[DFT-PBEsol] CdZn2Se2Te in P3m1: incompressibility = 53 GPa
[DFT-PBEsol] BaCuScSe3 in P2_1/m (remark: without LO-TO splitting): highest phonon wavenumber at q = 0 (without LO–TO splitting) = 260 cm-1
[BEEF-vdW] Zr3O in R-3c: average DOS within approximately ±0.2 eV of the Fermi level = 0.445 states/eV per atom
[PET-MAD-S 1.6 (machine-learned potential)] α-AgAlO2, +1.5% biaxial strain in the (10-10) plane, other dimensions held: energy difference ΔE with respect to the unstrained lattice = 6.661 meV per atom, direction-averaged in-plane stress σ_ip (positive for tension) = 6.149 GPa
[DFT (LDA)] tetragonal CsSrCl3: mean atomic volume = 32.4 Å³/atom
[PBEsol+DMFT] Fe3CoB2 in Fmm2: maximum long-time d-shell magnetic moment in the paramagnetic phase = 1.353 Bohr magnetons, maximum instantaneous local moment of a d shell = 2.123 Bohr magnetons, mass enhancement m*/m = 2.469
[MS2] TiNbP2 in P-3m1: mean atomic volume = 15.7 Å³/atom
[DFT-r2SCAN] Sr2Ca2Mg2Sb3As in Cm: conduction-band effective mass = 0.31 m₀
[r2SCAN+SOC] Al3SnCu2 in Fmm2: ΔH_f = -0.03 eV per atom
[DFT-PBEsol] MoWRh4Cu2 in Cmmm (remark: doubtful: it relaxed to a cell whose proportions differ from the given one's by over 8%): incompressibility = 279 GPa
[DFT-PBEsol] HgZn2Te3 in C2: mean atomic volume = 26.8 Å³/atom
[DFT-r2SCAN] La2Cu3Si in Pmm2: mean atomic volume = 21.2 Å³/atom